DFT results

Within PBEsol, ordered Ge2SbBr0.5I0.5 in Cm, monoclinic is found to have a volume of 26.4 Å³ per atom.